Formula	Space group	Method	V/N [Å3/atom]
Th3IrSe2	Immm	DFT-r2SCAN	27.1